According to HSE06 on r2SCAN geometries, amorphous Ta2O5 with one added Mo atom (charge +5, mean over cells) (remark: not checked against measurements; a learned potential made the glass; a saddle is unconfirmed; a lower path may be missing) has a migration barrier over 10 Å from the lowest-energy site of 4.07 eV.

According to DFT (r2SCAN), a single Mo atom inserted into an organosilicate glass network (SiCOH) with a 2:3 ratio of methyl groups to Si atoms (charge +1, mean over cells) (remark: not checked against measurements; the glass is a bond-switching model; a lower path may be missing; a saddle is unconfirmed) has a migration barrier over 10 Å from the lowest-energy site of 2.04 eV.

According to PBEsol on r2SCAN geometries, amorphous MgSiO3 with one added Cu atom (charge +1, mean over cells) (remark: not checked against measurements; a learned potential made the glass) has a migration barrier over 10 Å from the lowest-energy site of 1.75 eV.

At the r2SCAN+rVV10 on r2SCAN geometries level, interstitial Cs in a-SiCN:H with 39 at.% H (charge +1, mean over cells) (remark: not checked against measurements; the glass is a bond-switching model) shows a migration barrier over 10 Å from the lowest-energy site of 1.08 eV.

At the r2SCAN+rVV10 on r2SCAN geometries level, amorphous Al2O3 with one added Rh atom (charge 0, mean over cells) (remark: not checked against measurements; a learned potential made the glass) shows a migration barrier over 10 Å from the lowest-energy site of 2.59 eV.

At the r2SCAN+rVV10 on r2SCAN geometries level, amorphous SiO2 with one added Bi atom (charge 0, mean over cells) (remark: not checked against measurements; a learned potential made the glass; charge or spin leaves the guest in some cells) shows a migration barrier over 10 Å from the lowest-energy site of 2.13 eV.

At the r2SCAN+rVV10 on r2SCAN geometries level, amorphous TiSi2O6 with one added Cu atom (charge +1, mean over cells) (remark: not checked against measurements; a learned potential made the glass) shows a migration barrier over 10 Å from the lowest-energy site of 0.90 eV.

At the DD-PBE0 on r2SCAN geometries level, amorphous Si2N2O with one added Co atom (charge 0, mean over cells) (remark: not checked against measurements; a learned potential made the glass; charge or spin leaves the guest in some cells; an electronic state is unsure; the guest binds to a flaw of the glass in some cells) shows a migration barrier over 10 Å from the lowest-energy site of 2.33 eV.

At the PBEsol on r2SCAN geometries level, amorphous Zn2SiO4 with one added Li atom (charge +1, mean over cells) (remark: not checked against measurements; a learned potential made the glass; a lower path may be missing) shows a migration barrier over 10 Å from the lowest-energy site of 1.06 eV.

At the HSE06 on r2SCAN geometries level, K_i in a-C:H with 36 at.% H (charge +1, mean over cells) (remark: not checked against measurements; the glass is a bond-switching model; a lower path may be missing) shows a migration barrier over 10 Å from the lowest-energy site of 1.46 eV.

According to HSE06 on r2SCAN geometries, an interstitial Na atom in organosilicate glass (SiCOH) with a single methyl group per Si (charge +1, mean over cells) (remark: not checked against measurements; the glass is a bond-switching model) has a migration barrier over 10 Å from the lowest-energy site of 0.75 eV.

According to PBEsol on r2SCAN geometries, a single Na atom inserted into an organosilicate glass network (SiCOH) with a 2:3 ratio of methyl groups to Si atoms (charge +1, mean over cells) (remark: not checked against measurements; the glass is a bond-switching model) has a migration barrier over 10 Å from the lowest-energy site of 0.79 eV.